Calculations on dicarbonyl(cyclopentadienyl)cobalt adsorbed on a full inhibitor layer of bis(dimethylamino)dimethylsilane (bound by SiMe2(NMe2)2 + H* → SiC4H12N* + C2H7N; 0.7 per nm²) on methylated amorphous SiO2 (a model of SiOCH), with 2.8 Si-CH3 and 1.4 OH per nm² (1.45 nm² cell) with transition-state theory on HSE06-D3(BJ)//r²SCAN+rVV10 (remark: not checked against measurements; one patch of a glass that a learned potential made; the slab may have a lower form; with estimated vibrations) yield a Arrhenius activation energy of molecular desorption (250 °C) of 0.50 eV, a log10 of the rate constant of molecular desorption in s⁻¹ (150 °C) of 11.2 and a log10 of the rate constant of molecular desorption in s⁻¹ (250 °C) of 12.4.
With PBEsol, we obtain for a stack of monoclinic HfO2(010) between TiN(001) electrodes (heterointerface 1) (remark: one small model of the interface; the same calculation in HSE06 failed its lab check) an electron barrier from the Fermi level to the oxide's CBM of 0.65 eV.
With DD-r²SCAN, we obtain for Ge_N in β-Si3N4 (at the N site with 3 Si neighbors (average distance 1.73 Å), spin moment 1 μB in the +2 charge state and 0 μB in the +1 charge state) (remark: one charge is never the lowest (negative U); such values missed their lab check) an emission width at 0 K (electron capture at charge +2) of 0.65 eV.
Calculations on the reaction CH3CHCHCH2* → CH2CHCHCH2* + H* on Ir(111) with harmonic transition-state theory on rev-vdW-DF2 (remark: this method missed its lab check on barriers) yield a log10 of the forward rate constant in s⁻¹ (200 °C) of 7.9, a log10 of the forward rate constant in s⁻¹ (300 °C) of 8.6, a log10 of the forward rate constant in s⁻¹ (400 °C) of 9.2 and a log10 of the backward rate constant in s⁻¹ (300 °C, per site at unit coverages) of 6.5.
With HSE06//r²SCAN+rVV10, we obtain for the removal of one surface atom as InBr3(g) on originally adsorbate-free amorphous InGaZnO4 following oxygen-to-bromine exchange (6.0 O removed per nm², 2 Br added per O removed) (A = 1.16 nm² per surface cell) (remark: not checked against measurements; a rebuilt layer, which a real surface needn't reach; an upper bound; one patch of a glass that a learned potential made) a removal energy (at the easiest site found, with any ligands taken from the surface) of 2.39 eV.
Calculations on tetragonal WSi2(112) slab with Si termination and a SiF adsorbate layer (lateral cell area: 1.24 nm²) with rev-vdW-DF2 (remark: not checked against measurements; lies above a mixture of thinner and denser layers in rev-vdW-DF2; may be far too high, as forms that rebuild the surface were set aside) yield a mean formation energy per adsorbate (6.4 per nm², against HF(g), SiH4(g) and H2(g)) of -1.37 eV.
Calculations on the gas-phase ion-pair formation e⁻ + HfF4(thf) → HfF4⁻ + THF⁺ + e⁻ (thf: tetrahydrofuran) with r²SCAN-D4//ωB97X-D3(BJ) (remark: not checked against measurements) yield a thermochemical threshold energy at 0 K of 9.51 eV.
With RPBE//rev-vdW-DF2, we obtain for the reaction CNH2* → NH2* + C* on Si-terminated NbSi2(10-12) (remark: the surface itself rearranges) an activation barrier from the adsorbed reactant of 1.03 eV.
With ωB97M(2)//PBE0-D3(BJ), we obtain for the gas-phase reaction Al(iBu)3 + HF → Al(iBu)2F + isobutane (remark: not checked against measurements; the reactants first form a complex; the barrier from the reactants' complex may be much higher) an activation enthalpy at 298 K (one step, from separated reactants) of -20.8 kJ/mol.
Calculations on gaseous GaMe(NHtBu)⁺ (singlet, cation of: (tert-butylamido)(methyl)gallium) with ωB97X-D3(BJ) yield a Ga-C distance (center to ligand) of 1.905 Å, a Ga-N distance of 1.753 Å and a C-Ga-N angle of 178 degrees.
With r²SCAN+rVV10, we obtain for atomic F adsorbed on bare Cu(110) (coverage 0.93 per nm²) a net Bader charge on the adsorbate of -0.72 e, a work function change on adsorption of 0.32 eV and a magnitude of the adsorbate's Hirshfeld spin moment of 0.00 μB.
With r²SCAN-D4//ωB97X-D3(BJ), we obtain for the product complex of the gas-phase abstraction WH2Cp2 + Cl → WHCp2 + HCl (doublet state) (remark: not checked against measurements; strong spin-orbit coupling is left out) an enthalpy at 298 K relative to the separated reactants of -165.3 kJ/mol.